Simulation summary

rSCAN run on Sc₈As₄S₃ (space group C2/m) (remark: doubtful: it includes the strain energy of another functional's geometry) finished: energy of formation = -1.70 eV/atom